{"formula": "La4Pt2Pd6Al7Ni", "sg": "C2", "case": "close pair", "xc": "r2SCAN", "density of states within about 0.4 eV of the Fermi level [states/eV per atom]": 0.660, "interaction energy of the pair (negative for attraction) [eV]": -0.064}
{"formula": "Co7Pt", "sg": "Immm", "xc": "r2SCAN", "net magnetic moment [μB/atom]": 1.7}
{"formula": "rhombohedral Tl2MnSnCl6(11-20)", "sg": "R-3, #148", "case": "thickness t = 11.1 Å", "xc": "HSE06", "remark": "not the ground state", "ionization energy [eV]": 6.3}
{"formula": "orthorhombic NbVAu", "sg": "Cmmm, #65", "xc": "LDA", "calculated band gap [eV]": 0.0}
{"formula": "orthorhombic La3Cu", "sg": "Imm2, #44", "xc": "HSE06", "density of states within about 0.2 eV of the Fermi level [states/eV per atom]": 0.866, "mean Fermi velocity [10⁵ m/s]": 3.134}
{"formula": "rhombohedral Au2SbTe(11-20)", "sg": "R-3m, #166", "case": "thickness t = 6.1 Å", "xc": "LDA", "density of states within about 0.2 eV of the Fermi level [states/eV per atom]": 0.408}
{"formula": "SrClBr", "sg": "P4/nmm", "case": "neutral Br interstitial, 24-atom cell", "xc": "HISS", "calculated widest gap near the Fermi level [eV]": 5.506, "calculated gap between filled and empty levels [eV]": 0.000, "net spin moment of the cell [μB]": 1, "largest spin moment on one atom [μB]": 0.492}
{"formula": "In8Te2Se3S3", "case": "N substituting for Se (site 3 of 3) in a sheet, 1 in 6", "xc": "r²SCAN+rVV10", "net spin moment of the cell [μB]": 1, "largest spin moment on one atom [μB]": 0.619}
{"formula": "InGaP2", "sg": "P-4m2", "case": "neutral P vacancy (site 4 of 4), 32-atom cell, from the pure elements", "xc": "HSE06", "remark": "doubtful: it includes the strain energy of another functional's geometry", "formation energy [eV]": 3.5}
{"formula": "rhombohedral ordered Sn0.25Ge0.75(11-20)", "sg": "R-3, #148", "case": "thickness t = 5.2 Å", "xc": "PBEsol", "work function [eV]": 4.5}
{"formula": "monoclinic Mo3Re2S10", "sg": "Cm, #8", "case": "neutral missing molybdenum atom (site 2 of 3), 30 atoms per supercell", "xc": "optB86b-vdW", "remark": "doubtful: the average over energy may be far from the value at the Fermi level itself, and can even change the other way", "density of states within about 0.4 eV of the Fermi level [states/eV per atom]": 0.195}
{"formula": "tetragonal Nb2Ge", "sg": "I4/mcm, #140", "case": "zirconium-for-niobium substitution, 1 in every 16 substituted", "xc": "r2SCAN", "substitution energy [eV]": -0.5}
{"formula": "Nb4Pt", "sg": "Fmmm", "case": "(100) surface, 6.9 Å film", "xc": "r2SCAN", "density of states within about 0.2 eV of the Fermi level [states/eV per atom]": 1.320}
{"formula": "tetragonal ScSbTe(100)", "sg": "I4/mmm, #139", "case": "thickness t = 6.2 Å", "xc": "HSE06", "calculated band gap [eV]": 0.0}
{"formula": "orthorhombic TiNi5(010)", "sg": "Cmmm, #65", "case": "thickness t = 10.5 Å", "xc": "PBEsol", "density of states within about 0.2 eV of the Fermi level [states/eV per atom]": 1.158}
{"formula": "hexagonal Ni3C", "sg": "P6322, #182", "case": "neutral carbon self-interstitial, 24 atoms per supercell", "xc": "r2SCAN", "largest shift of a host atom [Å]": 0.144}
{"formula": "monoclinic Ba2Zr3O8", "sg": "C2/m, #12", "xc": "r²SCAN+rVV10", "mean electron effective mass [m_e]": 1.30}
{"formula": "PtSi", "case": "film, in (110) orientation,, ~8 Å thick, outermost Si replaced by Ge", "xc": "HISS", "density of states within about 0.2 eV of the Fermi level [states/eV per atom]": 0.227}
{"formula": "monoclinic MoIr4Cu3Al4", "sg": "C2, #5", "xc": "PET-OMat-S (machine-learned potential)", "shear modulus (Hill average) [GPa]": 72.93, "Young's modulus (Hill average) [GPa]": 193.6, "Poisson's ratio (Hill average)": 0.327, "longitudinal speed of sound in a polycrystal [km/s]": 4.972, "transverse speed of sound in a polycrystal [km/s]": 2.519, "elastic Debye temperature [K]": 348.8}
{"formula": "hexagonal CaY2Cu6", "sg": "P6/mmm, #191", "case": "neutral missing yttrium atom, 27-atom cell, μi = μi(pure element)", "xc": "r2SCAN", "formation energy [eV]": 3.4}
{"formula": "hexagonal LaAuSi", "sg": "P-6m2, #187", "case": "potassium-for-lanthanum substitution, 1 in every 8 substituted", "xc": "PBEsol", "density of states within about 0.4 eV of the Fermi level [states/eV per atom]": 0.653}
{"formula": "orthorhombic LiRuO3(001)", "sg": "Pnma, #62", "case": "thickness t = 5.0 Å", "xc": "PBEsol", "density of states within about 0.2 eV of the Fermi level [states/eV per atom]": 0.649}
{"formula": "monoclinic NaHClBr(010)", "sg": "Cm, #8", "case": "thickness t = 6.6 Å", "xc": "PBEsol", "surface energy [J/m2]": 0.1}
{"formula": "monoclinic BaSrCuSi2O7", "sg": "P21, #4", "xc": "HSE06", "calculated band gap [eV]": 3.6}